First-principles data

With DFT-r2SCAN, we obtain for the chlorine-on-oxygen substitutional defect in Ga2O3 (amorphous) (for EF at the conduction band minimum and ½Cl2 and ½O2 reservoirs, at the oxygen site formerly bound to gallium at 1.86, 1.86 and 1.89 Å) (remark: a learned potential made the glass; not checked against measurements; one site in one model; may include the glass's own relaxation; includes a lasting rearrangement of the glass) a defect formation energy, q = +1 of 3.26 eV and a defect formation energy, q = -1 of 3.86 eV.
Calculations on a Ga atom (bonded to 4 O; 2.99 Å from the defect) at an O vacancy holding two H (charge +2; as one H on metal and a hydroxyl; the missing O was bonded to 2 In, 1 Ga and 1 Zn; nearest metals In at 2.0 Å, Zn at 2.1 Å, Ga at 2.3 Å, In at 2.8 Å and Zn at 3.2 Å) in InGaZnO4 in the amorphous state with LAK on r2SCAN geometries (remark: such values missed their lab check; a learned potential made the glass) yield a ⁷¹Ga quadrupole coupling C_Q (eQV_zz/h) of 20.4 MHz.
Calculations on one Li atom on free-standing pristine monolayer InSe (at the transition state for passing through) with r2SCAN+rVV10 (remark: the spin state depends on the k-mesh) yield a site-projected moment of Li (Hirshfeld scheme) of 0.01 μB and a net spin moment of 1 μB.
With ωB97M-V//ωB97X-D3(BJ), we obtain for gaseous ZnMe2(NCMe) (name: (acetonitrile)dimethylzinc) a cation energy change on optimisation from the neutral molecule's geometry of -0.99 eV.